Computed values

According to r2SCAN meta-GGA, one He atom captured by the Ti monovacancy in TiC (Fm-3m) (He coordinated by 5 Ti and 14 C, host C displaced from the lattice sites) has a lowest of the three local vibrational mode energies of He (host atoms fixed) of 28 meV, a He LVM energy (middle of 3 modes, fixed host) of 32 meV and an energy of the highest of the three local vibrational modes of He in a frozen host lattice of 49 meV.